When VHg (P21/m) is calculated with DFT (PBEsol), the average nearest-neighbor distance at the 12-coordinate Hg site is 3.015 Å.